First-principles data

the reactant complex of the gas-phase reaction HfCp2Cl2 + B(OH)(OSiH3)2 → Hf(OB(OSiH3)2)Cp2Cl + HCl, singlet; second reactant: a molecular model of boron's hydroxyl; surface modeled: silica / ωB97M-V//ωB97X-D3(BJ) (remark: not checked against measurements) / enthalpy minus the summed enthalpies of the isolated reactants, all at 298 K: -32.0 kJ mol⁻¹
post-reaction complex in the gas-phase reaction of CH3CH2OH with Si(O)(OSiH3)3 to give CH3CHOH and Si(OH)(OSiH3)3, doublet; second reactant: a molecular model of a non-bridging oxygen, which is an Si-O radical; surface modeled: silica / PW6B95-D3(BJ)//ωB97X-D3(BJ) (remark: not checked against measurements) / enthalpy minus the summed enthalpies of the isolated reactants, all at 298 K: -146.8 kJ mol⁻¹
the reactant complex of the gas-phase protolysis Pt(acac)2 + HCOOH → Pt(HCOO)(acac) + Hacac, singlet; Hacac: acetylacetone (enol), acac: acetylacetonate / r²SCAN-D4//ωB97X-D3(BJ) (remark: not checked against measurements) / enthalpy minus the summed enthalpies of the isolated reactants, all at 298 K: -37.9 kJ mol⁻¹
the reactant complex of the gas-phase protolysis ScCl3 + HCOOH → Sc(HCOO)Cl2 + HCl, singlet / ωB97M-V//ωB97X-D3(BJ) (remark: not checked against measurements) / enthalpy minus the summed enthalpies of the isolated reactants, all at 298 K: -151.8 kJ mol⁻¹
the reactant complex of the gas-phase oxidative addition Ru(C6H6) + SiH2Cl2 → RuH(SiHCl2)(C6H6), triplet / PW6B95-D3(BJ)//ωB97X-D3(BJ) (ωB97X-V for some structures) (remark: not checked against measurements) / enthalpy minus the summed enthalpies of the isolated reactants, all at 298 K: -15.1 kJ mol⁻¹
reactant-side complex (gas-phase protolysis, NbCl5 + H2O2 → Nb(OOH)Cl4 + HCl), S = 0 / PBE0-D3(BJ)//ωB97X-D3(BJ) (remark: not checked against measurements) / enthalpy minus the summed enthalpies of the isolated reactants, all at 298 K: -57.4 kJ mol⁻¹
the product complex of the gas-phase ligand exchange Rh(hfac)(CO)2 + AlH3 → RhH(CO)2 + AlH2(hfac), singlet; hfac: hexafluoroacetylacetonate / r²SCAN-D4//ωB97X-D3(BJ) (remark: not checked against measurements) / enthalpy minus the summed enthalpies of the isolated reactants, all at 298 K: -266.0 kJ mol⁻¹
an intermediate of the gas-phase ligand exchange Ni(acac)2 + BH3 → NiH(acac) + BH2OC(CH3)(CHC(CH3)(O)), triplet, with both the old and the new bonds; acac: acetylacetonate / PW6B95-D3(BJ)//ωB97X-D3(BJ) (remark: not checked against measurements; a ground state's spin is unsure) / enthalpy minus the summed enthalpies of the isolated reactants, all at 298 K: -103.2 kJ mol⁻¹
reactant complex (RC) of HfCl4(g) + Si(OCH3)(OSiH3)3(g) → Hf(OSi(OSiH3)3)Cl3(g) + CH3Cl(g), singlet; second reactant: a molecular model of a methoxy group; surface modeled: silica / PBE0-D3(BJ)//ωB97X-D3(BJ) (remark: not checked against measurements) / enthalpy minus the summed enthalpies of the isolated reactants, all at 298 K: -89.5 kJ mol⁻¹
product complex for the gas-phase abstraction reaction CoCl2 + SiH3 → CoCl + SiH3Cl, spin triplet / ωB97M-V//ωB97X-D3(BJ) (remark: not checked against measurements) / enthalpy minus the summed enthalpies of the isolated reactants, all at 298 K: -176.2 kJ mol⁻¹
the reactant complex of the gas-phase ligand exchange MoO2Br2 + AlH(CH3)2 → MoH(O)2Br + Al(CH3)2Br, singlet / PW6B95-D3(BJ)//ωB97X-D3(BJ) (remark: not checked against measurements) / enthalpy minus the summed enthalpies of the isolated reactants, all at 298 K: -87.8 kJ mol⁻¹
reactant complex of the gas-phase reaction CoCp(CO) + B(OH)(OSiH3)2 → CoH(OB(OSiH3)2)Cp(CO), triplet; second reactant: a molecular model of boron's hydroxyl; surface modeled: silica / ωB97M-V//ωB97X-D3(BJ) (remark: not checked against measurements) / enthalpy minus the summed enthalpies of the isolated reactants, all at 298 K: -42.9 kJ mol⁻¹
the product complex of the gas-phase ligand exchange BBr3 + Zn(C2H5)2 → BBr2CH2CH3 + Zn(C2H5)Br, singlet / ωB97M-V//ωB97X-D3(BJ) (remark: not checked against measurements) / enthalpy minus the summed enthalpies of the isolated reactants, all at 298 K: -171.0 kJ mol⁻¹
exit-channel complex of the gas-phase RhF6 + Al(CH3)2Cl → RhClF5 + Al(CH3)2F ligand exchange, 2S + 1 = 4 / r²SCAN-D4//ωB97X-D3(BJ) (remark: not checked against measurements) / enthalpy minus the summed enthalpies of the isolated reactants, all at 298 K: -378.1 kJ mol⁻¹
the reactant complex of the gas-phase ligand exchange AlH(CH3)2 + SiH2I2 → AlH(CH3)I + SiH2ICH3, singlet / r²SCAN-D4//ωB97X-D3(BJ) (remark: not checked against measurements) / enthalpy minus the summed enthalpies of the isolated reactants, all at 298 K: -25.3 kJ mol⁻¹
an intermediate of the gas-phase ligand exchange WF6 + AlH3 → WHF5 + AlH2F, singlet, with both the old and the new bonds / PW6B95-D3(BJ)//ωB97X-D3(BJ) (remark: not checked against measurements) / enthalpy minus the summed enthalpies of the isolated reactants, all at 298 K: -82.2 kJ mol⁻¹
reactant complex of the gas-phase reaction Hf(N(CH3)2)3Cp + Si(NH2)4 → Hf(NHSi(NH2)3)(N(CH3)2)3 + CpH, singlet; second reactant: a molecular model of an amino group; surface modeled: silicon nitride / ωB97M-V//ωB97X-D3(BJ) (remark: not checked against measurements) / enthalpy minus the summed enthalpies of the isolated reactants, all at 298 K: -29.8 kJ mol⁻¹
an intermediate of the gas-phase ligand exchange TiI4 + BCl3 → TiClI3 + BCl2I, singlet, with both the old and the new bonds / ωB97M-V//ωB97X-D3(BJ) (remark: not checked against measurements) / enthalpy minus the summed enthalpies of the isolated reactants, all at 298 K: 39.7 kJ mol⁻¹
pre-reaction complex of the gas-phase ligand exchange TaF5 + SiH(CH3)3 → TaHF4 + SiF(CH3)3, S = 0 / ωB97M-V//ωB97X-D3(BJ) (remark: not checked against measurements) / enthalpy minus the summed enthalpies of the isolated reactants, all at 298 K: -45.1 kJ mol⁻¹
intermediate complex in the ligand exchange ScBr3 + BH3 → ScHBr2 + BH2Br in the gas phase, on the singlet surface, new bonds made with the old ones still present / r²SCAN-D4//ωB97X-D3(BJ) (remark: not checked against measurements) / enthalpy minus the summed enthalpies of the isolated reactants, all at 298 K: -125.3 kJ mol⁻¹
reactant-side complex (gas-phase protolysis, InF3 + CH3OH → In(CH3O)F2 + HF), S = 0 / ωB97M-V//ωB97X-D3(BJ) (remark: not checked against measurements) / enthalpy minus the summed enthalpies of the isolated reactants, all at 298 K: -108.3 kJ mol⁻¹
intermediate species formed as MoO2I2 and N2H4 undergo gas-phase protonolysis to MoO2(NH2NH)I and HI, singlet state, with the old H-N and the new Mo-N as its only reacting bonds / PBE0-D3(BJ)//ωB97X-D3(BJ) (remark: not checked against measurements) / enthalpy minus the summed enthalpies of the isolated reactants, all at 298 K: -13.0 kJ mol⁻¹
product complex of the gas-phase protolysis Cu(iPr-amd) + HCOOH → Cu(HCOO) + HiPr-amd, singlet; HiPr-amd: N,N'-diisopropylacetamidine, iPr-amd: N,N'-diisopropylacetamidinate / ωB97M-V//ωB97X-D3(BJ) (remark: not checked against measurements) / enthalpy minus the summed enthalpies of the isolated reactants, all at 298 K: -235.5 kJ mol⁻¹
product complex of the gas-phase reaction Zr(N(CH3)2)4 + SiH3OH → Zr(N(CH3)2)3(OSiH3) + HN(CH3)2, singlet; second reactant: a molecular model of a lone silanol, in its smallest model; surface modeled: silica / PW6B95-D3(BJ)//ωB97X-D3(BJ) (remark: not checked against measurements) / enthalpy minus the summed enthalpies of the isolated reactants, all at 298 K: -155.2 kJ mol⁻¹
pre-reaction complex of the gas-phase ligand exchange MoCl5 + SiH(CH3)3 → MoHCl4 + SiCl(CH3)3, S = 1/2 / PBE0-D3(BJ)//ωB97X-D3(BJ) (remark: not checked against measurements) / enthalpy minus the summed enthalpies of the isolated reactants, all at 298 K: -46.6 kJ mol⁻¹
exit-channel complex of the gas-phase Nb(CH3O)5 + SiH2Cl2 → Nb(CH3O)4Cl + SiH2ClOCH3 ligand exchange, S = 0 / r²SCAN-D4//ωB97X-D3(BJ) (remark: not checked against measurements) / enthalpy minus the summed enthalpies of the isolated reactants, all at 298 K: -111.8 kJ mol⁻¹
the reactant complex of the gas-phase reaction HfI4 + SiH3OH → Hf(OSiH3)I3 + HI, singlet; second reactant: a molecular model of a lone silanol, in its smallest model; surface modeled: silica / PW6B95-D3(BJ)//ωB97X-D3(BJ) (remark: not checked against measurements) / enthalpy minus the summed enthalpies of the isolated reactants, all at 298 K: -62.1 kJ mol⁻¹
the product complex of the gas-phase ligand exchange WO2Cl2 + AlI3 → WO2ClI + AlClI2, singlet / PBE0-D3(BJ)//ωB97X-D3(BJ) (remark: not checked against measurements) / enthalpy minus the summed enthalpies of the isolated reactants, all at 298 K: -114.7 kJ mol⁻¹
an intermediate of the gas-phase ligand exchange Sc(N(CH3)2)3 + AlH3 → ScH(N(CH3)2)2 + AlH2(N(CH3)2), singlet, with both the old and the new bonds / ωB97M-V//ωB97X-D3(BJ) (remark: not checked against measurements) / enthalpy minus the summed enthalpies of the isolated reactants, all at 298 K: -215.3 kJ mol⁻¹
intermediate of the gas-phase ligand exchange Mo(CH2CHCH2)Cp(CO)2 + Al(CH3)3 → Mo(CH2CHCH2)(CH3)(CO)2 + Al(CH3)2Cp, on the singlet surface, new bonds made with the old ones still present / r²SCAN-D4//ωB97X-D3(BJ) (remark: not checked against measurements) / enthalpy minus the summed enthalpies of the isolated reactants, all at 298 K: 74.2 kJ mol⁻¹
intermediate complex in the ligand exchange SiBr4 + AlH(CH3)2 → SiHBr3 + Al(CH3)2Br in the gas phase, on the singlet surface, new bonds made with the old ones still present / r²SCAN-D4//ωB97X-D3(BJ) (remark: not checked against measurements) / enthalpy minus the summed enthalpies of the isolated reactants, all at 298 K: -20.2 kJ mol⁻¹
pre-reaction complex of the gas-phase ligand exchange RhCl(CO)2 + SiH(CH3)3 → RhH(CO)2 + SiCl(CH3)3, S = 0 / r²SCAN-D4//ωB97X-D3(BJ) (remark: not checked against measurements) / enthalpy minus the summed enthalpies of the isolated reactants, all at 298 K: -97.0 kJ mol⁻¹